DFT results

Calculations on an O atom (bonded to 1 In, 1 Ga and 1 Zn at 1.85 to 2.14 Å) in InGaZnO4 in a low-density amorphous state at 5.24 g/cm³ (non-defective cell, melt-quench realization 1) with HSE06 on r2SCAN geometries (remark: such values missed their lab check; a learned potential made the glass) yield a ¹⁷O quadrupole coupling C_Q (eQV_zz/h) of 3.94 MHz.